First-principles data

## Bi2GeTe4 (R-3m), -2% biaxial strain in the (0001) plane
GFN1-xTB (tight binding) results
elastic strain energy: 4.366 meV/atom
⟨σ∥⟩ (tension positive): -1.240 GPa

## AgCl2Li (P4/mmm)
PET-MAD-S 1.6 (machine-learned potential) results
average volume per atom: 20.0 Å³/atom